Calculated properties

Task: estimate the r2SCANh result for LaAlTiSnO₆ [#146].
Answer: enthalpy of formation -3.01 eV per atom

Q: What does r2SCAN+rVV10 give for Lu2AsTe [P63/mmc]?
A: The volume per atom is 24.7 Å3/atom.

Q: What does HSE06, on the structure from PBE0, of the electrons alone, at long wavelengths give for GdAu₃O₆ [#147]?
A: The n_HSE06 is 2.337 and the Δn (HSE06) is 0.531.

Task: estimate the r2SCAN, quasi-harmonic to first order result for aluminium antimonate [#13].
Answer: average linear CTE at 300 K (r2SCAN) 4.8 ×10⁻⁶ K⁻¹, mean linear CTE (300–1000 K, r2SCAN) 6.5 ×10⁻⁶ K⁻¹, mode-averaged Grüneisen parameter at 300 K calculated with the r²SCAN functional 1.11 and (∂P/∂T)_V at 300 K (r2SCAN) 3.10 MPa/K

Q: What does r2SCAN+rVV10 give for Ra₃PbO [#194]?
A: The magnetic moment is 0.00 μ_B/atom.

Q: What does r2SCAN meta-GGA give for ordered CdSn₀.₅Ge₀.₅P₂ [#82]?
A: The bulk modulus B0 is 69 GPa.

Task: estimate the r2SCAN meta-GGA result for ZnGa₂SnP₄ [#121].
Answer: volume per atom 21.4 Å3/atom

Task: estimate the Boltzmann equation in the hybrid HSE06 result for B4 zinc monoxide (temperature: 300).
Answer: Tr(κph)/3 at 300 K at the HSE06 level 56.7 W/(m·K), lowest directional lattice thermal conductivity at 300 K from the Boltzmann transport equation with HSE06 55.81 W/(m·K), lattice thermal conductivity anisotropy ratio κ_max/κ_min at 300 K (BTE, HSE06) 1.05, avg. phonon linewidth/frequency (300 K, BTE, HSE06) 0.90 % and relative coherence contribution to the lattice thermal conductivity at 300 K (BTE, HSE06) 0.16 %
Experimentally, it has a thermal conductivity of 0.54 W/(cm K) (wurtzite, approximate value).

Task: estimate the r2SCAN+D4 result for lithium tellurite [#2].
Answer: enthalpy of formation -1.80 eV per atom

Task: estimate the r2SCAN+U result for Zn₁₀Ni₃O₁₆ [#12].
Answer: volume per atom 10.1 Å3/atom

Q: What does r2SCAN meta-GGA give for Ca3Sc4O8 [R-3m]?
A: The G-modulus is 94 GPa and the Young's modulus is 232 GPa.

Q: What does r2SCAN meta-GGA give for LiTiRhSi [F-43m]?
A: The density is 5.90 g/cc, the energy relative to competing phases is -68 meV atom⁻¹ and the cohesive energy (E_coh) is 4.93 eV per atom.